DFT results

According to WC, LiMgPdSn-type TiFeCoAl (remark: doubtful: the gap is so narrow that the bands may be crossed or inverted) has a calculated minimum direct band gap of 0.072 eV.